formula, symmetry, system, theory, remark, result
ThNi3, Cmcm, -, r²SCAN+rVV10, -, magnetic moment 0.00 μ_B/atom
LuSc3Al8, R3m, -, r2SCAN meta-GGA, -, shear modulus μ 78 GPa; E 183 GPa
Ba2InSb2F, P42/mcm, -, r²SCAN+rVV10, -, calculated band-gap energy 1.19 eV
monoclinic SrRh3O6, "C2/m, monoclinic", -, r2SCAN meta-GGA, -, volume 13.9 A^3/atom
rhombohedral NaSr7Ir4Nb4O24, "R3, rhombohedral", -, r2SCAN meta-GGA, the magnetic order is undecided, magnetic moment 0.02 μ_B/atom
orthorhombic Na3PtAg2Sn3, "Pnma, orthorhombic", -, r2SCAN meta-GGA, -, crystal density 6.70 g/cm³; signed distance to the hull of all other phases (positive above) 29 meV/atom; cohesive energy 2.98 eV per atom; density of states at the Fermi energy 0.32 per eV per atom
Ni4GaGe, Pmn21, "(120) surface, no spin", r2SCAN meta-GGA, -, surface energy γ 1.66 J/m2
orthorhombic CrPt4Ga2, "Ibam, orthorhombic", -, r2SCAN meta-GGA, -, largest atomic magnetic moment 3.21 Bohr magnetons; volume magnetization μ0M 0.00 T; absolute value of the spin polarization at EF 0.00 %; E(lowest non-FM order) − E(FM) -177.9 meV per magnetic atom
Zr3Sb, P42/n, -, r2SCAN meta-GGA, -, shear modulus μ 48 GPa; E 127 GPa
monoclinic BiMgZnVO6, "P21/m, monoclinic", -, DD-r²SCANH with spin-orbit coupling, -, calculated band-gap energy 4.95 eV
trigonal Zr2TiO6, "P321, trigonal", -, HSE06 hybrid DFT, -, calculated minimum direct band gap 4.98 eV
monoclinic Sr8Sn2Se3S, "C2/m, monoclinic", -, r2SCAN meta-GGA, -, shear modulus μ 20 GPa; E 50 GPa